{"formula": "shorted metal-ferroelectric-metal structure of Pca2_1 ZrO2(001) with Mo(110) as top and bottom electrodes", "case": "8 cation planes thick, bcc Mo strained to fit the film, abrupt single-domain model, polarization counted from cubic fluorite, with 1/2 O removed and 1/2 N added for each outermost cation at its top interface, polarized toward the top interface", "xc": "PBEsol with a finer k-mesh on r²SCAN+rVV10 geometries", "remark": "not checked against measurements; includes any change in the interface's reconstruction", "energy change from the stoichiometric interface (relative to O2 and N2 at 0 K, uncorrected) [eV per O replaced]": 1.82}